Simulation summary

OH-terminated α-cristobalite SiO₂(101) with 4.9 OH nm⁻² as single silanols, reaction O-InMe2* + H2Se → O-InMe(SeH)* + CH4 (co-reactant's ligand exchange; following O-H* + InMe3 → O-InMe2* + CH4; the grafted In is bonded to one O and one OH of the surface), calculated in a cell of 1.63 square nanometers
functional: transition-state theory on HSE06-D3(BJ)//r2SCAN+rVV10 with a ωB97M-V cluster correction
remark: r2SCAN+rVV10 missed its lab check on barriers
log10 of the rate of crossing the barrier in s⁻¹ (from the gas at 1 Torr, per free site, 100 °C): -4.0
log10 of the rate of crossing the barrier in s⁻¹ (from the gas at 1 Torr, per free site, 200 °C): -2.8
log10 of the rate of crossing the barrier in s⁻¹ (from the gas at 1 Torr, per free site, 300 °C): -1.9
log10 of the rate of crossing the barrier in s⁻¹ (from the gas at 1 Torr, per free site, 400 °C): -1.3
log10 of the rate constant of crossing the barrier in s⁻¹ (from the adsorbed state, 100 °C): 0.2
log10 of the rate constant of crossing the barrier in s⁻¹ (from the adsorbed state, 200 °C): 2.5

Cl-passivated Ge(110), reaction GeCl2(g) + Cl* → GeCl3* (insertion in a surface bond) at a surface Ge atom, cell cross-section 1.36 nm² parallel to the surface
functional: transition-state theory on ωB97M-V//r2SCAN+rVV10 with a CCSD(T) cluster correction
remark: not checked against measurements; includes the strain of a crowded layer
log10 of the rate of crossing the barrier in s⁻¹ (from the gas at 1 Torr, per free site, 300 °C): -7.7
log10 of the rate of crossing the barrier in s⁻¹ (from the gas at 1 Torr, per free site, 400 °C): -6.4
log10 of the rate of crossing the barrier in s⁻¹ (from the gas at 1 Torr, per free site, 500 °C): -5.5
log10 of the rate constant of crossing the barrier in s⁻¹ (from the adsorbed state, 300 °C): -0.1
log10 of the rate constant of crossing the barrier in s⁻¹ (from the adsorbed state, 400 °C): 1.6
log10 of the rate constant of crossing the barrier in s⁻¹ (from the adsorbed state, 500 °C): 2.8